r2SCAN gives In3AlN4 (Cm) an average on-site harmonic force constant for indium of 256 N/m, an average on-site harmonic force constant for aluminum of 254 N/m and an average on-site harmonic force constant for nitrogen of 246 N/m.
r2SCAN+rVV10 gives GaI₃ (P2₁/c) an average on-site harmonic force constant for gallium of 143 N/m and an average on-site harmonic force constant for iodine of 68 N/m.
r2SCAN predicts that CaLa2F8 (C2/m) has an average on-site harmonic force constant for calcium of 112 N/m, an average on-site harmonic force constant for lanthanum of 218 N/m and an average on-site harmonic force constant for fluorine of 88 N/m.
r2SCAN gives ScAlWO6 (P-31c) an average on-site harmonic force constant for scandium of 187 N/m, an average on-site harmonic force constant for aluminum of 303 N/m, an average on-site harmonic force constant for tungsten of 636 N/m and an average on-site harmonic force constant for oxygen of 249 N/m.
r2SCAN gives FePd₅ (Cmmm) an average on-site harmonic force constant for iron of 83 N/m and an average on-site harmonic force constant for palladium of 148 N/m.
r2SCAN predicts that rocksaline MgMoN₂ has an average on-site harmonic force constant for magnesium of 180 N/m, an average on-site harmonic force constant for molybdenum of 584 N/m and an average on-site harmonic force constant for nitrogen of 296 N/m.
r2SCAN gives matlockite-type BrFPb an average on-site harmonic force constant for lead of 63 N/m, an average on-site harmonic force constant for bromine of 42 N/m and an average on-site harmonic force constant for fluorine of 48 N/m.
r2SCAN predicts that ilmenite-type LiNbO₃ has an average on-site harmonic force constant for lithium of 31 N/m, an average on-site harmonic force constant for niobium of 564 N/m and an average on-site harmonic force constant for oxygen of 224 N/m.
r2SCAN predicts that N₄Zr₃ (R3̄m) has an average on-site harmonic force constant for zirconium of 295 N/m and an average on-site harmonic force constant for nitrogen of 229 N/m.
r2SCAN+U+rVV10 predicts that Cl₆KMgTi (C2/c) has an average on-site harmonic force constant for potassium of 34 N/m, an average on-site harmonic force constant for magnesium of 93 N/m, an average on-site harmonic force constant for titanium of 181 N/m and an average on-site harmonic force constant for chlorine of 73 N/m.
r2SCAN+U predicts that TbMnO3 (Pnma) has an average on-site harmonic force constant for terbium of 219 N/m, an average on-site harmonic force constant for manganese of 334 N/m and an average on-site harmonic force constant for oxygen of 179 N/m.
r2SCAN+rVV10 gives MnPSe₄ (C2/m) an average on-site harmonic force constant for manganese of 196 N/m, an average on-site harmonic force constant for phosphorus of 130 N/m and an average on-site harmonic force constant for selenium of 112 N/m.
r2SCAN predicts that SrAl4Sb2O12 (I4/m) has an average on-site harmonic force constant for strontium of 54 N/m, an average on-site harmonic force constant for aluminum of 328 N/m, an average on-site harmonic force constant for antimony of 665 N/m and an average on-site harmonic force constant for oxygen of 274 N/m.
r2SCAN gives Ca₅S₆Sn (C2/m) an average on-site harmonic force constant for calcium of 84 N/m, an average on-site harmonic force constant for tin of 63 N/m and an average on-site harmonic force constant for sulfur of 82 N/m.
r2SCAN gives RuSi4P4 (P1) an average on-site harmonic force constant for ruthenium of 300 N/m, an average on-site harmonic force constant for silicon of 229 N/m and an average on-site harmonic force constant for phosphorus of 236 N/m.
r2SCAN gives Ag2CdSiS4 (I-42m) an average on-site harmonic force constant for silver of 46 N/m, an average on-site harmonic force constant for cadmium of 84 N/m, an average on-site harmonic force constant for silicon of 279 N/m and an average on-site harmonic force constant for sulfur of 150 N/m.